First-principles data

When Re_W defect in a free-standing 2H-WSe2 monolayer is calculated with r²SCAN+rVV10 (remark: such values missed their lab check), the (0/+) thermodynamic transition level above the valence band edge is 1.02 eV, the (0/+) thermodynamic transition level below the conduction band edge is 0.68 eV, the charge-state transition energy E(+1/0) on the absolute vacuum scale is -4.33 eV, the (−/0) thermodynamic transition level above the valence band edge is 1.77 eV, the (−/0) thermodynamic transition level below the conduction band edge is -0.06 eV and the charge-state transition energy E(0/-1) on the absolute vacuum scale is -3.58 eV.
When Si on N's site next to interstitial H in beta-Si3N4 [P63/m] (in its lowest form at each charge) is calculated with r2SCAN (remark: the pair may not be bound; not checked against measurements), the (2−/0) thermodynamic transition level above the valence band edge is 3.86 eV, the pressure coefficient of ε(0/-2) − EV is -9 meV/GPa and the d[EC − ε(0/-2)]/dP is 23 meV/GPa.
We ran DD-RSH-CAM on arsenic substituting for titanium (AsTi) in rutile TiO2 (remark: a charge may not be stable; this method missed its lab check) and found that its (0/+) thermodynamic transition level above the valence band edge is 3.25 eV, its (0/+) thermodynamic transition level below the conduction band edge is 0.82 eV, its (−/0) thermodynamic transition level above the valence band edge is 3.29 eV and its (−/0) thermodynamic transition level below the conduction band edge is 0.79 eV.
We ran r²SCAN+rVV10 on Cr_Hf in free-standing monolayer 1T-HfSe2 (remark: a shallow level, mostly set by the cell's size; depends on the cell's size; such values missed their lab check) and found that its (−/0) thermodynamic transition level above the valence band edge is 0.18 eV, its (−/0) thermodynamic transition level below the conduction band edge is 0.77 eV and its charge-state transition energy E(0/-1) on the absolute vacuum scale is -5.71 eV.
When Fe on Ge's site in GeSi3 [P-4m2] (an ordered alloy) is calculated with DD-RSH-CAM (remark: less sure for a partly filled d or f shell; this method missed its lab check), the (−/0) thermodynamic transition level above the valence band edge is 0.61 eV and the (−/0) thermodynamic transition level below the conduction band edge is 0.29 eV.
When manganese substituting for silicon (MnSi) in 4H-SiC [#186] (ground-state structure at each charge state q) is calculated with DD-r²SCAN (remark: not checked against measurements), the (0/+) thermodynamic transition level above the valence band edge is 1.20 eV, the pressure coefficient of ε(+1/0) − EV is 12 meV/GPa and the d[EC − ε(+1/0)]/dP is -9 meV/GPa.
When boron substituting for tantalum (BTa) in B-Ta2O5 is calculated with DD-RSH-CAM, the (+/3+) thermodynamic transition level above the valence band edge is 1.90 eV and the (+/3+) thermodynamic transition level below the conduction band edge is 3.75 eV.
We ran DD-RSH-CAM on vanadium (V, which isn't a vacancy) on Hf's site in HfO2 [Pca21] (remark: less sure for a partly filled d or f shell; this method missed its lab check) and found that its (0/+) thermodynamic transition level above the valence band edge is 1.86 eV, its (0/+) thermodynamic transition level below the conduction band edge is 5.25 eV, its (−/0) thermodynamic transition level above the valence band edge is 2.66 eV, its (−/0) thermodynamic transition level below the conduction band edge is 4.45 eV, its (2−/−) thermodynamic transition level above the valence band edge is 5.19 eV and its (2−/−) thermodynamic transition level below the conduction band edge is 1.91 eV.
We ran dielectric-dependent range-separated hybrid r²SCAN on Cl_Te defect in a free-standing 2H-WTe2 monolayer (remark: depends on the cell's size; such values missed their lab check) and found that its (0/+) thermodynamic transition level above the valence band edge is 1.22 eV, its (0/+) thermodynamic transition level below the conduction band edge is 0.69 eV, its charge-state transition energy E(+1/0) on the absolute vacuum scale is -3.99 eV, its (−/0) thermodynamic transition level above the valence band edge is 1.45 eV, its (−/0) thermodynamic transition level below the conduction band edge is 0.45 eV and its charge-state transition energy E(0/-1) on the absolute vacuum scale is -3.75 eV.
We ran HSE06 on a boron interstitial defect (B_i) in rhombohedral AlF3 (remark: a lower state may be missing; the host's gap may be too narrow; this method missed its lab check) and found that its (+/3+) thermodynamic transition level above the valence band edge is 5.21 eV, its (+/3+) thermodynamic transition level below the conduction band edge is 5.33 eV, its (0/+) thermodynamic transition level above the valence band edge is 6.50 eV, its (0/+) thermodynamic transition level below the conduction band edge is 4.04 eV, its (−/0) thermodynamic transition level above the valence band edge is 8.00 eV and its (−/0) thermodynamic transition level below the conduction band edge is 2.53 eV.
We ran dielectric-dependent range-separated hybrid r²SCAN on Re on Mo's site beside an adatom of H in free-standing monolayer 2H-MoS2 (remark: such values missed their lab check) and found that its (+/2+) thermodynamic transition level above the valence band edge is 0.46 eV, its (+/2+) thermodynamic transition level below the conduction band edge is 2.30 eV, its charge-state transition energy E(+2/+1) on the absolute vacuum scale is -6.20 eV, its (0/+) thermodynamic transition level above the valence band edge is 1.04 eV, its (0/+) thermodynamic transition level below the conduction band edge is 1.72 eV and its charge-state transition energy E(+1/0) on the absolute vacuum scale is -5.62 eV.
We ran r²SCAN+rVV10 on r²SCAN geometries on borosilicate glass (4 B : 15 Si) with a single Ru interstitial (energetically preferred site of each cell, arithmetic mean over cells) (remark: not checked against measurements; the glass is a bond-switching model) and found that its (+/2+) thermodynamic transition level above the valence band edge is 1.10 eV, its (0/+) thermodynamic transition level above the valence band edge is 3.41 eV and its (−/0) thermodynamic transition level above the valence band edge is 4.28 eV.
When titanium substituting for zirconium (TiZr) in ordered Hf0.5Zr0.5O2 [#4] (chemically ordered alloy) is calculated with G₀W₀@r²SCAN + r²SCAN relaxation energies (remark: less sure for a partly filled d or f shell; the host's gap may be too narrow; not converged with the cell's size; not checked against measurements), the (−/0) thermodynamic transition level above the valence band edge is 3.88 eV.
We ran r²SCAN+rVV10 on Mg_Sn in free-standing monolayer 1T-SnSe2 (remark: one charge is never the lowest in HSE06 (negative U); such values missed their lab check) and found that its (+/2+) thermodynamic transition level above the valence band edge is -0.14 eV, its (+/2+) thermodynamic transition level below the conduction band edge is 1.25 eV, its charge-state transition energy E(+2/+1) on the absolute vacuum scale is -6.48 eV, its (0/+) thermodynamic transition level above the valence band edge is -0.12 eV, its (0/+) thermodynamic transition level below the conduction band edge is 1.22 eV and its charge-state transition energy E(+1/0) on the absolute vacuum scale is -6.46 eV.
We ran DD-RSH-CAM on a magnesium interstitial defect (Mg_i) in Al7BN8 [#8] (chemically ordered alloy) (remark: a lower state may be missing; the guest may have taken a host atom's site; the carriers may be the host's own; a charge may not be stable; this method missed its lab check) and found that its (+/2+) thermodynamic transition level above the valence band edge is 3.58 eV, its (+/2+) thermodynamic transition level below the conduction band edge is 2.34 eV, its (0/+) thermodynamic transition level above the valence band edge is 3.63 eV and its (0/+) thermodynamic transition level below the conduction band edge is 2.28 eV.
When nitrogen ad-atom on a single freestanding sheet of 2H-phase MoSe2 is calculated with HSE06 (remark: the same atoms are lower as another defect; such values missed their lab check), the (0/+) thermodynamic transition level above the valence band edge is 0.12 eV, the (0/+) thermodynamic transition level below the conduction band edge is 1.85 eV, the charge-state transition energy E(+1/0) on the absolute vacuum scale is -5.60 eV, the (−/0) thermodynamic transition level above the valence band edge is 1.58 eV, the (−/0) thermodynamic transition level below the conduction band edge is 0.40 eV and the charge-state transition energy E(0/-1) on the absolute vacuum scale is -4.15 eV.
When an adatom of H on free-standing monolayer SnSe (puckered) is calculated with HSE06 (remark: one charge is never the lowest in HSE06 (negative U); such values missed their lab check), the (0/+) thermodynamic transition level above the valence band edge is 1.02 eV, the (0/+) thermodynamic transition level below the conduction band edge is 0.58 eV, the charge-state transition energy E(+1/0) on the absolute vacuum scale is -3.76 eV, the (−/0) thermodynamic transition level above the valence band edge is 0.67 eV, the (−/0) thermodynamic transition level below the conduction band edge is 0.93 eV and the charge-state transition energy E(0/-1) on the absolute vacuum scale is -4.10 eV.
When the complex formed by fluorine substituting for oxygen and fluorine substituting for oxygen (FO–FO) in α-quartz SiO2 (ground-state structure at each charge state q) is calculated with DD-r²SCAN (remark: the pair may not be bound; its two charges lie on unlike sites or axes; not checked against measurements), the (0/2+) thermodynamic transition level above the valence band edge is 5.19 eV, the pressure coefficient of ε(+2/0) − EV is 72 meV/GPa and the d[EC − ε(+2/0)]/dP is 57 meV/GPa.
When interstitial Au in cubic Y2O3 [Ia-3] is calculated with G₀W₀@r²SCAN + r²SCAN relaxation energies (remark: a lower state may be missing; spin-orbit coupling matters here, and is left out; less sure for a partly filled d or f shell; the carriers may be the host's own; an unsure finite-size correction; a charge may not be stable; the host's gap may be too narrow; not converged with the cell's size; not checked against measurements), the (3+/4+) thermodynamic transition level above the valence band edge is 0.09 eV.
When palladium substituting for lanthanum (PdLa) in hexagonal La2O3 is calculated with G₀W₀@r²SCAN + r²SCAN relaxation energies (remark: less sure for a partly filled d or f shell; r2SCAN misplaces the host's 4f levels; the host's gap may be too narrow; not converged with the cell's size; not checked against measurements), the (−/+) thermodynamic transition level above the valence band edge is 1.41 eV and the (3−/−) thermodynamic transition level above the valence band edge is 3.33 eV.
We ran PBEsol on r²SCAN geometries on interstitially incorporated Al in amorphous MgAl2O4 (energetically preferred site of each cell, arithmetic mean over cells) (remark: not checked against measurements; a learned potential made the glass; an electronic state is unsure; inside a band) and found that its (0/+) thermodynamic transition level above the valence band edge is 3.76 eV.
We ran DD-r²SCAN on mercury substituting for gallium (HgGa) in InGaZnO4 [#10] (cation-ordered cell, M = 1 μB at charge 0, M = 0 μB at charge -1) and found that its (−/0) thermodynamic transition level above the valence band edge is 1.65 eV and its (−/0) thermodynamic transition level below the conduction band edge is 2.43 eV.
We ran dielectric-dependent range-separated hybrid r²SCAN on F adsorbed on free-standing monolayer 1T-HfS2 (remark: the same atoms are lower as another defect; such values missed their lab check) and found that its (−/+) thermodynamic transition level above the valence band edge is 0.77 eV, its (−/+) thermodynamic transition level below the conduction band edge is 2.28 eV and its charge-state transition energy E(+1/-1) on the absolute vacuum scale is -6.72 eV.
When Si on O's site in rutile SnO2 [P42/mnm] is calculated with r²SCAN with HSE06 band edges (remark: an unsure finite-size correction; the host's gap may be too narrow; the carriers probably lie mostly on the host's atoms), the (4+/6+) thermodynamic transition level above the valence band edge is 1.42 eV and the (4+/6+) thermodynamic transition level below the conduction band edge is 1.43 eV.
When an arsenic interstitial defect (As_i) in m-ZrO2 is calculated with G₀W₀@r²SCAN + r²SCAN relaxation energies (remark: a lower state may be missing; the host's gap may be too narrow; not converged with the cell's size; not checked against measurements), the (3−/−) thermodynamic transition level above the valence band edge is 4.33 eV.
We ran r²SCAN+rVV10 on As_S in free-standing monolayer 1T-SnS2 (remark: the same atoms are lower as another defect; such values missed their lab check) and found that its (+/2+) thermodynamic transition level above the valence band edge is -0.28 eV, its (+/2+) thermodynamic transition level below the conduction band edge is 2.23 eV and its charge-state transition energy E(+2/+1) on the absolute vacuum scale is -7.39 eV.
When a carbon interstitial defect (C_i) in AlSb is calculated with G₀W₀@r²SCAN + r²SCAN+rVV10 relaxation energies (remark: a lower state may be missing; spin-orbit coupling matters here, and is left out; a charge may not be stable; not converged with the cell's size; not checked against measurements), the (2−/−) thermodynamic transition level above the valence band edge is 1.27 eV.
When As on Al's site in GaAl7N8 [Cm] (an ordered alloy, on the 2a site with 4 N neighbours at a mean 1.90 Å) is calculated with HSE06 (remark: the host's gap may be too narrow), the (0/2+) thermodynamic transition level above the valence band edge is 3.14 eV, the (0/2+) thermodynamic transition level below the conduction band edge is 2.09 eV, the (2−/0) thermodynamic transition level above the valence band edge is 4.51 eV and the (2−/0) thermodynamic transition level below the conduction band edge is 0.72 eV.
We ran HSE06 on iron substituting for aluminum (FeAl) in ordered In0.75Al0.25As [#215] (chemically ordered alloy) (remark: spin-orbit coupling matters here, and is left out; less sure for a partly filled d or f shell; this method missed its lab check) and found that its (−/0) thermodynamic transition level above the valence band edge is 0.46 eV and its (−/0) thermodynamic transition level below the conduction band edge is 0.58 eV.
We ran HSE06 on W on Pb's site in tetragonal PbTiO3 [P4mm] (remark: spin-orbit coupling matters here, and is left out; less sure for a partly filled d or f shell; the host's gap is unsure) and found that its (3+/4+) thermodynamic transition level above the valence band edge is 1.06 eV, its (3+/4+) thermodynamic transition level below the conduction band edge is 2.09 eV, its (2+/3+) thermodynamic transition level above the valence band edge is 1.94 eV and its (2+/3+) thermodynamic transition level below the conduction band edge is 1.21 eV.
When a carbon interstitial defect (C_i) in AlN (spin-polarized, total moment 0 μB at charge state +4 and 1 μB at charge state +3) is calculated with r2SCAN (remark: one charge is never the lowest (negative U); the same atoms are lower as another defect; an unsure charge correction; this method missed its lab check), the (3+/4+) thermodynamic transition level above the valence band edge is 0.55 eV and the (3+/4+) thermodynamic transition level below the conduction band edge is 4.35 eV.
We ran r²SCAN+rVV10 on O2 incorporated substitutionally on the selenium sublattice of a free-standing GaSe monolayer (remark: depends on the cell's size; such values missed their lab check) and found that its (−/0) thermodynamic transition level above the valence band edge is 2.63 eV, its (−/0) thermodynamic transition level below the conduction band edge is -0.04 eV, its charge-state transition energy E(0/-1) on the absolute vacuum scale is -3.45 eV, its (2−/−) thermodynamic transition level above the valence band edge is 3.11 eV, its (2−/−) thermodynamic transition level below the conduction band edge is -0.52 eV and its charge-state transition energy E(-1/-2) on the absolute vacuum scale is -2.97 eV.